Formula, Symmetry, System, Theory, Remark, Result
α-cristobalite SiO2(101) with 4.9 single silanols per nm², -, "etch step (*O)3SiF + HF(g) + H2O(g) → (*O)2SiF2 + *OH + H2O(g) (HF breaking the Si-O back bond, with H2O as the proton's relay; biaxially strained by -4%), 1.50 nm² cell", transition-state theory on HSE06-D3(BJ)//r2SCAN+rVV10 with a ωB97M-V cluster correction, r2SCAN+rVV10 missed its lab check on barriers, log10 of the rate constant in s⁻¹ for reaction from the adsorbed state at 25 °C -12.0; log10 of the rate constant in s⁻¹ for reaction from the adsorbed state at 250 °C -1.8; log10 of the rate constant in s⁻¹ for reaction from the adsorbed state at 600 °C 3.7
amorphous Ga-Zn oxide (Ga:Zn = 2:1), -, "Ga atom (with a share of the trapped electrons; neighbours O at 1.85 and 1.95 Å; nearest metal Zn at 2.43 Å; 3.57 Å from the defect) at interstitial H (charge -1; as a hydroxyl; nearest metals Ga at 2.4 Å, Zn at 2.4 Å, Zn at 2.5 Å, Ga at 3.0 Å and Ga at 3.4 Å)", HSE06 ΔSCF on r2SCAN geometries, "not checked against measurements; a learned potential made the glass; metals trap two of the electrons; includes a lasting rearrangement of the glass; without the cell's charged background, about 0.2 eV higher per unit of positive charge", core-electron binding energy shift ΔCEBE of Ga 2p from the Ga mean in the defect-free film -0.54 eV
Al2O3/GaN(0001) stack, -, O atom (bonded to 3 Al at 1.81 to 1.88 Å; 5.4 Å from the defect's centre; 3.2 Å into the amorphous Al2O3 from the interface at the Ga face (0001) of GaN) at an O vacancy (charge 0; 1.1 Å into the amorphous Al2O3 from the interface at the Ga face (0001) of GaN) in a stack, r2SCAN ΔSCF on HSE06 geometries, atoms' shifts narrowly missed their lab check; one small model of the interface; the glass has partly ordered; not converged with the cell's size, O 1s XPS peak shift toward higher binding energy from the average position inside the amorphous Al2O3 before the defect is introduced -0.50 eV
gaseous MnI3, -, name: manganese triiodide, G0W0@ωB97X-D3(BJ)//ωB97X-D3(BJ), not checked against measurements; spin-contaminated, "BE of occupied level 19 (levels counted from the highest, degeneracies grouped) 20.8 eV; BE of occupied level 20 (levels counted from the highest, degeneracies grouped) 21.3 eV; BE of occupied level 21 (levels counted from the highest, degeneracies grouped) 21.8 eV; BE of occupied level 22 (levels counted from the highest, degeneracies grouped) 22.3 eV"
AlN (aluminum nitride), -, "Hf_Al, net spin 1 μB at charge 0 and 2 μB at charge -1", HISS + one-dimensional multiphonon theory with HSE06 coupling, "the spin is unsure; such values missed their lab check badly, and real capture can be far faster", "direct NMP electron capture cross section, 300 K, charge state 0 7.8e-15 cm²"
HfSiO4, I41/amd, "N on O's site next to N on O's site, charge +1, spin 1/2, about C1 symmetry, nucleus: N with 1 N at 1.37 Å, 1 Si at 1.76 Å and 2 Hf at 2.25 to 2.39 Å, part of the defect, 1.37 Å from the atom with the most spin", r2SCAN on HSE06 geometries, "a lower, rearranged state exists", ¹⁴N NQCC 4.44 MHz; Voronoi spin population of the atom 0.228 electrons
amorphous In-Zn oxide (In:Zn = 1:2), -, "O atom (neighbours Zn at 2.05 Å (which has 4 O), In at 2.09 Å (4 O), In at 2.11 Å (5 O); 2.55 Å from the defect) at an O vacancy holding two H (charge 0; as two H on metals; the missing O was bonded to 2 In and 1 Zn; nearest metals Zn at 1.8 Å, In at 1.9 Å, In at 2.4 Å, In at 3.1 Å and Zn at 3.6 Å)", LAK ΔSCF on r2SCAN geometries, not checked against measurements; a learned potential made the glass, core-electron binding energy shift ΔCEBE of O 1s from the O mean in the defect-free film 0.39 eV
"Si–C bond breaking by HF molecules in aqueous solution for Si(OH)3–CH2F, a cluster model of an unexposed or plasma-treated low-k dielectric film", -, "3 further explicit waters, etchant at 1 mol/L, associative path", ωB97M-V/C-PCM//B3LYP-D4, this method missed its lab check, "ΔG(separated reactants → reactant complex) at 25 °C 17.3 kJ mol⁻¹; ΔG‡(TS1) vs. separated reactants (Si–F formation + H transfer, 25 °C) 56.8 kJ mol⁻¹; Gibbs free energy change for forming the intermediate adduct from the separated reactants at 25 °C 31.4 kJ mol⁻¹; G(TS2) − ΣG(isolated reactants) for Si–C bond breaking with H transfer at 25 °C 150.2 kJ mol⁻¹; ΔG of the product complex vs. separated reactants (25 °C) -112.4 kJ mol⁻¹"
outward diffusion of O at the Ru(0001) surface, -, "the most weakly bound atom of an adsorbed layer of 10.5 O atoms/nm² (6 per cell), with the others left on the surface, from its most stable site 2.15 to 4.3 Å deep to that up to 2.15 Å deep", r2SCAN+rVV10 + harmonic transition-state theory on rescaled rev-vdW-DF2 geometries and vibrations, not checked against measurements, log10 k (k in s⁻¹) at 200 °C -1.1; log10 k (k in s⁻¹) at 300 °C 1.4; log10 k (k in s⁻¹) at 400 °C 3.2
"Si0.5Ge0.5(100)-(2×1), with one H on each dimer atom", -, "those unreacted Ge-H bonds that were held in place (3 per cell) around the step Si-H* + HfCl4 → Si-HfCl3* + HCl, 1.2 nm² cell", finite-field PBEsol, not checked against measurements; one random arrangement of the alloy; the product may have lower forms; each bond is taken as a local mode, "ΣI_IR of their stretches (after the step, E ∥ surface normal) 40 km/mol"
aqueous HF etching step breaking the Si-O bond of Si(CH2CH2CF3)(CH3)2-OSiH3 (silylated oxide or low-k film cluster model), -, "3 further explicit waters, etchant at 1 mol/L, associative path", PBE0-D3(BJ)/SMD//B3LYP-D4, this method missed its lab check; the change with temperature is unreliable, log10 of the Eyring rate constant per bond (s⁻¹) at 80 °C and 1 M etchant -5.4
the reaction dmap* → CH3N(CH3)CH2C(CH3)O* + H* on Al/Ni-terminated NiAl(110) precovered with 2.4 dmap per nm², -, "1.64 nm² cell, dmap: 1-dimethylamino-2-propoxide", rev-vdW-DF2, "not checked against measurements; the layer rearranges into a higher form than its reference, and a lower one may exist; the layer rearranges into a lower form than its reference; the layer has a lower arrangement that the search missed", reaction energy for separately adsorbed reactants and products 0.41 eV
cubic BAs, -, Bi_B, r2SCAN with HSE06 band edges, -, zero-phonon line (ZPL) for hole capture at q = 0 1.13 eV
clean Co(0001), -, "ordered monolayer of the thiol C11H22S (R-SH → RS* + ½ H2, R = undec-10-enyl), 3.81 molecules per nm², 1 per cell", BEEF-vdW on rev-vdW-DF2 geometries, not checked against measurements; uncertain by about 0.2 μB, adsorbate-induced shift in the spin moment of the FM slab -0.5 μB per molecule
clean W(110), -, "surface W atom (bonded to 10 W, and to Se of the adsorbate; level with the adsorbate-free surface's top heavy atom; one of 3 alike) beside reacted H2Se (split into Se (on W) and 2 × H (on W)), coverage 0.88 per nm²", r2SCAN ΔSCF on r2SCAN+rVV10 geometries, "its lab check passed, but had no case like this; other products may be lower", "EB(W 4f7/2) (EF = 0, calibrated to one experimental line) 31.25 eV; W 4f7/2 CLS relative to the substrate component -0.14 eV; initial-state term of ΔEB(W 4f7/2) relative to the substrate line 0.00 eV; final-state relaxation term in BE(W 4f7/2) − BE(substrate W 4f7/2) -0.14 eV"
ZnSe (F-43m) at a substitutional I doping level of 6.9×10²⁰ cm⁻³ (Se-site dopant fraction x = 3.12%), -, "periodic array of neutral dopants, at the undoped r2SCAN lattice, no spin-orbit coupling", DFT (r2SCAN), the same calculation in HSE06 missed its lab check, "theoretical shift in band-gap energy when the undoped host is given as many electrons, balanced by a uniform positive background charge -0.016 eV"
O on C's site with added H near the interface of nitrided SiO2 on the polar faces of 4H-SiC, -, "6.8 Å into the 4H-SiC from interface 1, the Si face, (0001), of 4H-SiC against nitrided SiO2", TASK, one site in one model; shallow levels aren't counted; the passivant doesn't stay bonded at the defect, "stable charge state at the VBM of 4H-SiC 3 e; q(EF = EC), 4H-SiC -1 e"
2H-WSe2, -, "V_Se–Cl_Se complex, 2H polytype, at the measured lattice, charge 0, C1 symmetry, atom: the defect's Cl, with 3 W as neighbours", DFT (r2SCAN), -, "largest wavenumber from the one-atom partial Hessian (rest of the lattice frozen) 288 1/cm; middle principal Einstein frequency of the atom with the rest of the lattice held fixed 280 1/cm; ν̃_E (softest axis, all other atoms fixed) 279 1/cm"
monoclinic HfO2, P21/c, "interstitial Ag, charge +2, spin 1/2, about Ci symmetry, nucleus: O with 1 Ag at 2.07 Å and 3 Hf at 2.17 to 2.20 Å, 2.07 Å from the atom with the most spin, mean of 2 alike", r2SCAN on HSE06 geometries, -, eQV_zz/h at the ¹⁷O nucleus -4.20 MHz; Voronoi spin population of the atom 0.147 electrons
"initially bare α-MoO3(010), after replacing 0.8 O per nm² by S", -, "reaction O(surface) + 1/2 S2(g) → S(surface) + 1/2 O2(g), 1.29 nm² cell", r2SCAN+rVV10, not checked against measurements; the slab may be too thin, ΔEr averaged over coverage from 0 to this value 1.55 eV
HfO2 on Si(001), -, O atom (bonded to 1 Si at 1.64 Å and 1 Sb at 2.02 Å with an angle of 144°; bonded to the added Sb; 0.3 Å into the amorphous HfO2 from the interface) at a Si dangling bond (backed by two Si and one O) with Sb in place of the Si (charge 0; 0.1 Å into the Si from the interface) in a stack, HSE06 ΔSCF, atoms' shifts narrowly missed their lab check; one small model of the interface, O 1s XPS peak shift toward higher binding energy from the average position inside the amorphous HfO2 before the defect is introduced 0.21 eV
"amorphous mixed oxide of indium, gallium and zinc in the atomic proportions 10:1:1", -, "O atom (bonded to 2 In and 1 Ga; to 3 In and 1 Ga without the defect; 1.56 Å from the defect) at an O vacancy (charge +2; the missing O was bonded to 2 In and 1 Ga; nearest metals Ga at 1.3 Å, In at 2.4 Å, In at 2.5 Å, Zn at 2.9 Å and In at 3.3 Å)", DFT (r2SCAN), such values missed their lab check; a learned potential made the glass; includes a lasting rearrangement of the glass, ¹⁷O quadrupolar coupling constant C_Q 4.13 MHz; EFG tensor asymmetry 0.88
IrSi, Pnma, "interstitial I, most stable site, I takes a site of Si and pushes that atom out, I next to 6 Ir and 3 Si, host Si displaced off the lattice sites", DFT (r2SCAN), -, d_min(I-Ir) 2.58 angstrom; d_min(I-Si) 2.92 angstrom; I offset from the closest perfect-lattice Si position (a vacancy) 0.14 angstrom
the aqueous cleavage of the B-O bond of B(OH)F-OSi(OH)3 (a cluster model of borosilicate glass) by H2PO4⁻, -, "3 further explicit waters, etchant at 1 mol/L, associative path", ωB97M-V/SMD//B3LYP-D4, this method missed its lab check, ΔE‡_elec(gas) contribution to ΔG‡ (25 °C) 45.5 kJ mol⁻¹; implicit solvation contribution to the free energy barrier at 25 °C -2.8 kJ mol⁻¹; ΔZPE‡ at 25 °C -1.5 kJ mol⁻¹; thermal enthalpy part of the Gibbs energy barrier at 25 °C -0.1 kJ mol⁻¹; entropy term (-TΔS) of the free energy barrier at 25 °C -0.5 kJ mol⁻¹
bimolecular oxidative-addition reaction between RuCl4(g) and HCl(g) producing RuHCl5(g), -, -, PBE0-D3(BJ) on a saddle from the learned potential OrbMol-v2, not checked against measurements; DFT didn't confirm this saddle; a ground state's spin is unsure, "triplet-path TS energy relative to the isolated reactants (electronic, no ZPE) 175.9 kJ mol⁻¹"
glassy LaAlO3, -, "reaction Al-O + NH3 → Al-NH2 + H-O of one molecule with one Al-O bond, at one 1.78 Å bond picked for a low transition state, with the attacked Al bonded to 4 O, and the leaving O to 2 Al and 2 La at angles of 99°, 109° and 136° to the bond", r2SCAN on r2SCAN+rVV10 geometries, "barely checked against measurements; a learned potential made the glass; other bonds change too; probably about 0.2 eV too low, to judge by coupled cluster on molecules; the search is unsure in glasses with a metal", barrier to reaction from the molecule's energetically most favourable state beside the bond 0.32 eV
a-In-Zn-O (cation ratio In:Zn = 1:1), -, "O atom (bonded to 1 In and 3 Zn; 2.55 Å from the defect) at interstitial H (charge -1; as a hydroxyl; nearest metals In at 2.2 Å, Zn at 2.3 Å, Zn at 2.3 Å, Zn at 2.5 Å and Zn at 2.8 Å)", DFT (r2SCAN), "such values missed their lab check; a learned potential made the glass; it may ionize in a larger cell; metals trap two of the electrons, and in HSE06 such forms are almost never as stable as charge +1", ¹⁷O quadrupolar coupling constant C_Q 2.16 MHz; EFG tensor asymmetry 0.71
the reaction Al(CH3CH(CH2)CH3)2(CH3)* → Al(CH3CH(CH2)CH3)(CH3)* + CH3CH(CH2)CH3* on Al-terminated D023-ZrAl3(110), -, -, r2SCAN+rVV10//rev-vdW-DF2, this method puts whole depositions too far uphill, reaction energy for separately adsorbed reactants and products -0.03 eV
TS1 for H3PO4-assisted Si–N hydrolysis of SiF3-NHSi(OH)3 (Si3N4 cluster model) in water, -, "3 further explicit waters, etchant at 1 mol/L, associative path; at this point: Si-O forms", ωB97M-V/SMD//B3LYP-D4, -, Wiberg bond index (WBI) for the Si-N bond to the departing group 0.83; intrinsic atomic orbital partial charge on the central silicon atom 2.01 e; IAO atomic charge on the departing N atom -1.22 e; Wiberg bond order of the Si–O bond being formed 0.21
gaseous RhH(PF3)4, -, name: hydridotetrakis(trifluorophosphine)rhodium, binary-encounter-Bethe (BEB) theory on G0W0 levels//ωB97X-D3(BJ), not checked against measurements, total electron ionization cross section at 70 eV 27.6 Å²; total electron ionization cross section at 100 eV 29.1 Å²; total electron ionization cross section at 200 eV 26.1 Å²; total electron ionization cross section at 500 eV 17.0 Å²; total electron ionization cross section at 1000 eV 10.7 Å²
reaction Si2Cl6* → 2 SiCl3* on Co/Si-terminated CoSi(100) precovered with 1.9 (EtCp) per nm², -, 1.56 nm² cell, RPBE//rev-vdW-DF2, "the barrier may be far too high, as the top wasn't joined to the reactant; no saddle, as the path falls straight to the products; the reactant is unbound in this method, so this means little", "forward barrier on the proposed reaction coordinate, measured from the adsorbed reactant 1.57 eV"
RuTi, Pm-3m, Sn on Ti's site, PBEsol on r2SCAN geometries, not checked against measurements, solution energy of Sn relative to bulk Sn and bulk Ti 0.89 eV